Calculations on KLiSn2Te3 in No. 186 with G0W0 with the Wannier-Mott model (from r²SCAN) (remark: with the binding by the Wannier-Mott model) yield a calculated optical gap E_opt from G_0W_0 plus the Bethe-Salpeter equation of 1.62 eV and a lowest direct exciton energy (G0W0+BSE) of 1.65 eV.
Calculations on Tl2Ta3NbO11 in No. 15 with G0W0 with the Wannier-Mott model (from r²SCAN) (remark: with the binding by the Wannier-Mott model) yield a calculated optical gap E_opt from G_0W_0 plus the Bethe-Salpeter equation of 3.21 eV and a lowest direct exciton energy (G0W0+BSE) of 3.26 eV.
With G0W0 with the Bethe-Salpeter equation (from r²SCAN), we obtain for InPa3N6 in No. 36 (remark: estimated for the indirect exciton, with the direct one at 2.85 eV) a calculated optical gap E_opt from G_0W_0 plus the Bethe-Salpeter equation of 2.73 eV.
Calculations on BC20BrF14 in No. 2 with G0W0 with the Bethe-Salpeter equation (from r²SCAN) yield a calculated optical gap E_opt from G_0W_0 plus the Bethe-Salpeter equation of 2.42 eV, a lowest direct exciton energy (G0W0+BSE) of 2.45 eV and a calculated excitonic binding energy entering the optical bandgap of 1.63 eV.
Calculations on BaPdP2O7 in No. 12 with G0W0 with the Bethe-Salpeter equation (from r²SCAN) yield a calculated optical gap E_opt from G_0W_0 plus the Bethe-Salpeter equation of 1.60 eV, a lowest direct exciton energy (G0W0+BSE) of 1.64 eV and a calculated excitonic binding energy entering the optical bandgap of 2.91 eV.
Experimentally, BaO (Fm-3m) has a band gap of 3.98 eV (NaCl structure, 2 K, direct, at X). With G0W0 with the Bethe-Salpeter equation (from r²SCAN), we obtain for rock salt BaO in No. 225 a calculated optical gap E_opt from G_0W_0 plus the Bethe-Salpeter equation of 3.48 eV, a lowest direct exciton energy (G0W0+BSE) of 3.48 eV and a calculated excitonic binding energy entering the optical bandgap of 0.34 eV.
With G0W0 with the Bethe-Salpeter equation (from r²SCAN), we obtain for (As2)(S6)2(As4O6)2 in No. 166 a calculated optical gap E_opt from G_0W_0 plus the Bethe-Salpeter equation of 2.51 eV, a lowest direct exciton energy (G0W0+BSE) of 2.51 eV and a calculated excitonic binding energy entering the optical bandgap of 1.73 eV.